DFT results

Sc2IrCrO8 (space group Cmmm) by PBEsol => density of states within about 0.4 eV of the Fermi energy 0.459 states/eV per atom, electron spin polarization in an energy window around E_F 19.95 %, maximum spin magnetic moment on a single atom 1.369 μB